Relaxed structures from a DFT study of Be on Al's site in Al2O3 (R-3c)

They can include metastable forms, forms that only their symmetry keeps from distorting, and reference structures, such as a clean host or a free molecule. Many lattices were held, and may come from another functional. Learned potentials proposed many of the starting structures, and made any amorphous part.

A supercell with the defect (31 Al, 1 Be and 48 O atoms, net moment 1 μB), relaxed in r2SCAN:
80
Lattice="4.7596 8.2438 0 9.5191 0 0 4.7596 -2.7479 -8.6642" pbc="T T T"
Al 9.513 -0.004 -8.416
Al 14.284 0 -8.429
Al 11.901 4.125 -8.423
Al 16.644 4.108 -8.425
O 5.673 -1.378 -7.582
O 10.455 -1.37 -7.601
O 7.848 -0.096 -7.613
O 12.629 -0.098 -7.591
O 10.243 1.485 -7.567
O 15.011 1.485 -7.583
O 12.816 2.732 -7.615
O 8.062 2.754 -7.567
O 10.252 4.008 -7.564
O 15.007 4.011 -7.596
O 12.618 5.613 -7.605
O 17.39 5.596 -7.57
Al 7.145 1.375 -6.736
Al 11.899 1.398 -6.735
Al 9.541 5.49 -6.713
Al 14.248 5.494 -6.663
Al 7.15 -1.368 -6.273
Al 11.935 -1.299 -6.299
Al 14.285 2.74 -6.274
Al 9.523 2.743 -6.224
O 15.867 5.46 -5.583
O 8.798 -1.442 -5.52
O 13.539 4.19 -5.513
O 4.045 -1.481 -5.424
O 6.414 0.117 -5.419
O 11.173 0.105 -5.404
O 8.6 1.367 -5.401
O 13.357 1.365 -5.425
O 6.411 2.641 -5.404
O 11.183 2.641 -5.403
O 8.794 4.234 -5.393
O 10.997 5.502 -5.402
Al 9.508 -0.089 -4.583
Al 4.764 0.004 -4.575
Al 11.995 4.156 -4.579
Al 7.113 4.123 -4.538
Al 7.153 1.365 -4.096
Al 11.89 1.381 -4.093
Al 9.533 5.486 -4.087
Be 14.262 5.492 -3.401
O 3.3 0.001 -3.254
O 5.495 1.264 -3.251
O 7.864 5.387 -3.256
O 10.25 6.981 -3.25
O 8.064 -0.016 -3.247
O 10.243 1.239 -3.242
O 7.855 2.865 -3.24
O 12.639 2.864 -3.25
O 10.462 4.127 -3.242
O 5.657 4.179 -3.228
O 12.682 5.387 -3.205
O 14.991 6.913 -3.234
Al 4.762 2.748 -2.409
Al 9.526 2.748 -2.416
Al 7.141 6.872 -2.407
Al 11.896 6.869 -2.405
Al 4.757 0 -1.929
Al 9.516 0.004 -1.923
Al 7.144 4.129 -1.908
Al 11.897 4.115 -1.921
O 1.647 -0.117 -1.09
O 6.414 -0.116 -1.09
O 4.033 1.489 -1.093
O 8.778 1.481 -1.075
O 10.971 2.737 -1.09
O 6.214 2.757 -1.091
O 4.034 4.016 -1.075
O 8.798 4.008 -1.091
O 6.404 5.607 -1.072
O 11.171 5.606 -1.083
O 8.594 6.868 -1.096
O 13.361 6.872 -1.063
Al 7.114 1.38 -0.259
Al 2.383 1.368 -0.246
Al 4.759 5.496 -0.2
Al 9.517 5.502 -0.243

A supercell with the defect (31 Al, 1 Be and 48 O atoms, net moment 1 μB), relaxed in HSE06:
80
Lattice="4.7596 8.2438 0 9.5191 0 0 4.7596 -2.7479 -8.6642" pbc="T T T"
Al 9.51 -0.004 -8.413
Al 14.287 0.004 -8.43
Al 11.896 4.124 -8.425
Al 16.646 4.113 -8.42
O 5.67 -1.375 -7.584
O 10.455 -1.37 -7.598
O 7.846 -0.094 -7.613
O 12.63 -0.088 -7.597
O 10.243 1.487 -7.568
O 15.01 1.492 -7.582
O 12.816 2.736 -7.619
O 8.062 2.755 -7.566
O 10.25 4.009 -7.565
O 15.01 4.022 -7.586
O 12.607 5.616 -7.613
O 17.379 5.599 -7.55
Al 7.143 1.377 -6.737
Al 11.9 1.41 -6.738
Al 9.541 5.491 -6.715
Al 14.217 5.494 -6.674
Al 7.148 -1.363 -6.269
Al 11.954 -1.276 -6.316
Al 14.283 2.751 -6.263
Al 9.524 2.741 -6.222
O 15.895 5.459 -5.587
O 8.797 -1.45 -5.523
O 13.547 4.196 -5.508
O 4.049 -1.477 -5.424
O 6.412 0.119 -5.418
O 11.174 0.101 -5.406
O 8.601 1.363 -5.401
O 13.356 1.366 -5.425
O 6.417 2.641 -5.402
O 11.183 2.638 -5.405
O 8.796 4.23 -5.39
O 10.996 5.502 -5.403
Al 9.506 -0.095 -4.591
Al 4.763 0.005 -4.576
Al 12.006 4.156 -4.59
Al 7.138 4.092 -4.516
Al 7.153 1.355 -4.096
Al 11.888 1.38 -4.093
Al 9.54 5.485 -4.086
Be 14.254 5.483 -3.393
O 3.299 -0.001 -3.255
O 5.495 1.263 -3.251
O 12.639 2.863 -3.251
O 7.865 5.382 -3.258
O 8.066 -0.022 -3.248
O 10.242 1.234 -3.244
O 7.856 2.856 -3.235
O 10.462 4.124 -3.241
O 5.662 4.178 -3.231
O 12.68 5.384 -3.2
O 14.992 6.901 -3.244
O 10.251 6.981 -3.249
Al 4.76 2.748 -2.41
Al 9.529 2.744 -2.416
Al 7.141 6.87 -2.411
Al 11.896 6.866 -2.402
Al 4.756 -0.001 -1.928
Al 9.513 0.003 -1.923
Al 7.145 4.129 -1.897
Al 11.896 4.116 -1.923
O 1.645 -0.119 -1.095
O 6.414 -0.116 -1.089
O 4.033 1.488 -1.093
O 8.777 1.48 -1.075
O 10.971 2.737 -1.091
O 6.212 2.757 -1.09
O 4.034 4.016 -1.076
O 8.8 4.008 -1.09
O 6.402 5.607 -1.074
O 11.17 5.607 -1.078
O 8.594 6.867 -1.096
O 13.36 6.874 -1.063
Al 7.112 1.379 -0.264
Al 2.38 1.367 -0.248
Al 4.755 5.496 -0.202
Al 9.516 5.502 -0.24

A supercell with the defect (31 Al, 1 Be and 48 O atoms, net moment 1 μB), relaxed in PBEsol:
80
Lattice="4.7596 8.2438 0 9.5191 0 0 4.7596 -2.7479 -8.6642" pbc="T T T"
Al 9.524 -0.007 -8.416
Al 14.282 0 -8.428
Al 11.905 4.127 -8.418
Al 16.651 4.119 -8.419
O 5.678 -1.378 -7.584
O 10.451 -1.374 -7.596
O 7.857 -0.098 -7.608
O 12.63 -0.105 -7.586
O 10.243 1.485 -7.566
O 15.016 1.484 -7.585
O 12.818 2.73 -7.607
O 8.065 2.755 -7.567
O 10.254 4.006 -7.566
O 15.006 4.004 -7.598
O 12.626 5.614 -7.596
O 17.402 5.61 -7.598
Al 7.148 1.378 -6.735
Al 11.897 1.382 -6.733
Al 9.524 5.489 -6.729
Al 14.28 5.494 -6.658
Al 7.125 -1.375 -6.278
Al 11.916 -1.343 -6.279
Al 14.288 2.733 -6.278
Al 9.524 2.748 -6.224
O 8.781 -1.427 -5.524
O 13.521 4.193 -5.518
O 15.811 5.478 -5.532
O 4.043 -1.486 -5.421
O 6.411 0.119 -5.421
O 11.173 0.107 -5.404
O 8.598 1.368 -5.402
O 13.357 1.368 -5.422
O 6.408 2.641 -5.403
O 11.182 2.641 -5.4
O 8.788 4.239 -5.399
O 10.99 5.499 -5.403
Al 9.516 -0.073 -4.57
Al 4.761 0.002 -4.576
Al 7.089 4.158 -4.561
Al 11.973 4.152 -4.572
Al 7.15 1.376 -4.09
Al 11.893 1.381 -4.091
Al 9.524 5.487 -4.088
Be 14.279 5.495 -3.441
O 3.302 0.002 -3.253
O 5.493 1.264 -3.251
O 10.25 6.982 -3.252
O 8.064 -0.01 -3.249
O 10.244 1.24 -3.244
O 7.854 2.874 -3.244
O 12.638 2.866 -3.248
O 10.465 4.129 -3.244
O 5.653 4.175 -3.224
O 7.864 5.388 -3.249
O 12.691 5.39 -3.224
O 14.985 6.925 -3.23
Al 4.765 2.749 -2.41
Al 9.522 2.748 -2.419
Al 7.14 6.872 -2.409
Al 11.9 6.868 -2.41
Al 4.761 0 -1.926
Al 9.517 0.003 -1.917
Al 7.146 4.129 -1.913
Al 11.901 4.115 -1.918
O 1.651 -0.117 -1.087
O 6.417 -0.117 -1.091
O 4.036 1.49 -1.091
O 8.786 1.491 -1.085
O 10.976 2.739 -1.088
O 6.218 2.754 -1.087
O 4.035 4.013 -1.071
O 8.802 4.011 -1.088
O 6.409 5.609 -1.071
O 11.178 5.607 -1.088
O 8.595 6.87 -1.093
O 13.362 6.868 -1.069
Al 2.386 1.366 -0.251
Al 7.131 1.375 -0.251
Al 4.763 5.497 -0.206
Al 9.525 5.505 -0.25

A supercell with the defect (31 Al, 1 Be and 48 O atoms, net moment 1 μB), relaxed in RPBE:
80
Lattice="4.7596 8.2438 0 9.5191 0 0 4.7596 -2.7479 -8.6642" pbc="T T T"
Al 9.526 -0.008 -8.417
Al 14.282 -0.001 -8.428
Al 11.906 4.123 -8.418
Al 16.651 4.118 -8.419
O 5.675 -1.38 -7.584
O 10.45 -1.375 -7.599
O 7.861 -0.097 -7.605
O 12.632 -0.102 -7.586
O 10.245 1.481 -7.567
O 15.018 1.479 -7.585
O 12.815 2.727 -7.61
O 8.061 2.754 -7.568
O 10.256 4.009 -7.565
O 15.008 4.009 -7.598
O 12.63 5.606 -7.591
O 17.404 5.604 -7.595
Al 7.146 1.38 -6.734
Al 11.898 1.383 -6.736
Al 9.523 5.487 -6.728
Al 14.283 5.496 -6.655
Al 7.12 -1.378 -6.275
Al 11.917 -1.339 -6.28
Al 14.281 2.738 -6.28
Al 9.524 2.748 -6.225
O 8.78 -1.416 -5.527
O 13.531 4.196 -5.503
O 15.811 5.489 -5.523
O 4.042 -1.481 -5.421
O 6.409 0.116 -5.42
O 11.17 0.106 -5.405
O 8.601 1.369 -5.401
O 13.361 1.369 -5.423
O 6.403 2.647 -5.405
O 11.18 2.645 -5.401
O 8.783 4.235 -5.399
O 10.992 5.497 -5.403
Al 9.518 -0.07 -4.568
Al 4.76 0.003 -4.576
Al 7.086 4.158 -4.559
Al 11.978 4.152 -4.574
Al 7.149 1.376 -4.088
Al 11.894 1.382 -4.093
Al 9.524 5.486 -4.088
Be 14.282 5.493 -3.441
O 3.297 0.002 -3.253
O 5.495 1.267 -3.251
O 10.253 6.978 -3.253
O 8.061 -0.009 -3.25
O 10.247 1.245 -3.244
O 7.856 2.87 -3.244
O 12.642 2.863 -3.249
O 10.462 4.128 -3.245
O 5.65 4.174 -3.227
O 7.866 5.392 -3.249
O 12.696 5.398 -3.232
O 14.988 6.922 -3.235
Al 9.522 2.748 -2.419
Al 4.766 2.75 -2.41
Al 7.139 6.872 -2.41
Al 11.901 6.869 -2.411
Al 4.761 -0.001 -1.926
Al 9.517 0.002 -1.917
Al 7.147 4.128 -1.913
Al 11.9 4.113 -1.919
O 1.649 -0.115 -1.086
O 6.415 -0.114 -1.093
O 4.033 1.485 -1.09
O 8.784 1.485 -1.085
O 10.982 2.737 -1.087
O 6.221 2.754 -1.088
O 4.032 4.016 -1.073
O 8.801 4.013 -1.091
O 6.406 5.605 -1.073
O 11.177 5.602 -1.09
O 8.599 6.869 -1.094
O 13.366 6.868 -1.069
Al 2.386 1.364 -0.25
Al 7.129 1.374 -0.251
Al 9.524 5.503 -0.25
Al 4.762 5.496 -0.207
